| formula | symmetry | method | remark | energy of mixing ΔE_mix (reference states: Pd2GeSi and Pt2GeSi, both in space group Cm) [meV atom⁻¹] |
|---|---|---|---|---|
| Pd3PtGe2Si2 | Cm | GGA-PBEsol | doubtful: it includes the strain energy of another functional's geometry | -8.778 |